With DFT-HSE06, we obtain for cubic Zr₂MoCu [Fm3̄m, #225] an E_f of -0.03 eV/atom.

With MACE-MPA-0 (machine-learned potential), we obtain for rhombohedral Gd₃Sc₃TeO₁₂ [R3, #146] an E_f of -3.19 eV/atom.

Calculations on tetragonal Pt₅Cu₄ [I4/mmm, #139] with SG4 yield an E_f of -0.09 eV/atom.

With OFR2, we obtain for Ti4Si3GeS4 [I-42m] an E_f of -1.04 eV/atom.

With r²SCAN+rVV10, we obtain for monoclinic ZrV₂TaN₄ [P2/m, #10] (remark: doubtful: it includes the strain energy of another functional's geometry) an E_f of -1.41 eV/atom.

With DFT-PBEsol, we obtain for trigonal TaHfMo₄ [P3̄m1, #164] an E_f of -0.05 eV/atom.

With DFT-HSE06, we obtain for orthorhombic Cu₂PbSe₂Te [Imm2, #44] (remark: doubtful: it includes the strain energy of another functional's geometry) an E_f of -0.21 eV/atom.

Calculations on K2ScSbTeS3 [Pm] with vdW-DF2 (remark: doubtful: it includes the strain energy of another functional's geometry) yield an E_f of -1.33 eV/atom.

With DFT (LDA), we obtain for tetragonal BaSr₂Ca₂Mg [I4̄m2, #119] (remark: doubtful: it includes the strain energy of another functional's geometry) an E_f of 0.03 eV/atom.

Calculations on MgCuZn [Pm] with PET-MAD-S 1.6 (machine-learned potential) (remark: doubtful) yield an E_f of -0.07 eV/atom.

With PBEsol+D3(BJ), we obtain for orthorhombic BaCaCdS₃ [Cmcm, #63] (remark: doubtful: it includes the strain energy of another functional's geometry) an E_f of -1.74 eV/atom.

Calculations on orthorhombic In₂Al₃As₃Sb₂ [Imm2, #44] with MS2 (remark: doubtful: it includes the strain energy of another functional's geometry) yield an E_f of -0.30 eV/atom.